r2SCAN molecular dynamics predicts that the recoil ejection of SiF from the surface of α-cristobalite SiO2(101) with 4.9 single silanols per nm², then modified (added HF: 0.6 per nm²) (kick along the outward normal to the group SiF as a whole, which has 3 Si-O bonds to the surface and whose Si lies 3.13 Å below the highest atom, 1.63 nm² cell at 0 K) (remark: not checked against measurements) has an estimated outward kinetic energy Ek retained by SiF after ejection by a recoil of 27.94 eV of 1.03 eV and an estimated outward kinetic energy Ek retained by SiF after ejection by a recoil of 28.84 eV of 3.75 eV.